Task: estimate the r2SCAN+rVV10 result for a Ge atom (bonded to 2 N) of gaseous bis(bis(trimethylsilyl)amido)germanium (Ge(hmds)2) (isolated molecule).
Answer: length of the Ge–N bond 1.88 Å